Simulation summary

rev-vdW-DF2 predicts that Bi substituting for Te (Bi_Te) (site 4 of 4) in Ga8Te4SeS3 (space group Pm, monoclinic) (site fraction 1/8) (remark: doubtful: it includes the strain energy of another functional's geometry) has a ΔE_sub of 1.4 eV.

PET-OMat-S (machine-learned potential) gives La3Y5Ge3Se5 (space group Cm, monoclinic) a formation energy from the elements of -1.5 eV per atom.

HISS gives Au substituting for Pd (next to 4 Ag, 2 La and 6 Pd) in LaPd5Ag2 (space group C2/m) (1 in 20) (remark: doubtful: the average over energy may be far from the value at the Fermi level itself, and can even change the other way) an electronic DOS in a window of about ±0.4 eV centered on the Fermi energy of 0.161 states/eV per atom.

r2SCAN-L predicts that Be substituting for Al (Be_Al) (site 1 of 2) in D022 niobium trialuminide (dopant: Be, 16.7%) has an electronic DOS in a window of about ±0.4 eV centered on the Fermi energy of 0.319 states/eV per atom.

DFT-PBEsol predicts that TaNb3N4O4 (space group Cm) (remark: doubtful) has a hole effective mass (harmonic mean over directions) of 1.230 m_e.

DFT-PBEsol predicts that W substituting for Ta (3-fold site) in Ta4AlC3 (space group P63/mmc) (3.12% W) has an electronic DOS in a window of about ±0.4 eV centered on the Fermi energy of 0.323 states/eV per atom.

HISS gives the (010) surface of K2HgTe2 (space group C2/m) (10.6 Å film) an ionization energy of 5.4 eV.

HISS gives a (110) slab of HfZrBi (space group I4mm, tetragonal) (t_film = 5.3 Å) a vacuum work function of 4.0 eV.

r2SCAN+SOC predicts that Pd15AuIn4 (space group P4/mmm, tetragonal) has an electronic DOS in a window of about ±0.4 eV centered on the Fermi energy of 0.760 states/eV per atom.

DFT-HSE06 predicts that a neutral Ba vacancy defect (v_Ba) (6-fold site) in Ba2SiS4 (barium orthothiosilicate) (space group Ama2, orthorhombic) (28-atom simulation cell) has an average nearest-neighbor outward relaxation at the defect site of 0.086 Å and a largest host-atom relaxation distance of 0.566 Å.

PET-OMat-S (machine-learned potential) predicts that Cd substituting for Ga (Cd_Ga) in a sheet of GaSF (site fraction 1/12) has a ΔE_sub of 1.5 eV.

DFT-PBEsol predicts that Ba2SrCa (space group P4mm, tetragonal) has a bulk modulus of 11 GPa.